Calculated properties

ωB97M-V//ωB97X-D3(BJ) run on the gas-phase dissociative ionization e⁻ + AsHMe2 → AsMe2 + H⁺ + 2 e⁻ (remark: not checked against measurements) finished: thermochemical threshold energy at 0 K = 16.48 eV
B2GP-PLYP-D3(BJ)//ωB97X-D3(BJ) run on gaseous CuI2, name: copper diiodide (remark: not checked against measurements; the double hybrid and the other functionals disagree) finished: adiabatic electron affinity = 5.05 eV